SevenNet-0 (machine-learned potential) run on MgCoO₂ in P3m1 finished: elastic constant C44 = 27.36 GPa
rigid-ion Morse (force field) run on MgZnSi₂O₆ in R3 finished: elastic constant C44 = 63.72 GPa, Poisson's ratio (Hill average) = 0.322, longitudinal speed of sound in a polycrystal = 8.249 km/s, transverse speed of sound in a polycrystal = 4.229 km/s, elastic Debye temperature = 673.9 K
GFN1-xTB (tight binding) run on Ga₇AlN₂As₆ in R3 finished: elastic constant C44 = 35.68 GPa, Poisson's ratio (Hill average) = 0.275, longitudinal speed of sound in a polycrystal = 4.435 km/s, transverse speed of sound in a polycrystal = 2.472 km/s, elastic Debye temperature = 308.0 K
DFT-PBEsol run on ordered Mg₀.₇₅Zn₀.₂₅Se in P-43m finished: elastic constant C44 = 24.59 GPa, Poisson's ratio (Hill average) = 0.349, longitudinal speed of sound in a polycrystal = 4.452 km/s, transverse speed of sound in a polycrystal = 2.145 km/s, elastic Debye temperature = 244.9 K